Simulation summary

Ni$_{2}$Al (P$\bar{3}$m1) was studied in revTPSS, where its computed energy gap equals 0.0 eV. LaLuTa$_{2}$O$_{8}$ (C2) (+1% biaxial strain in the (001) plane) was studied in r2SCAN meta-GGA, where its computed energy gap equals 4.5 eV. Within LDA (VWN), ZrTiSi$_{2}$ (Pmmm) (at 8 GPa) is found to have a computed energy gap of 0.0 eV. Within RPBE, MgSiNSb (P3m1) is found to have a computed energy gap of 0.2 eV.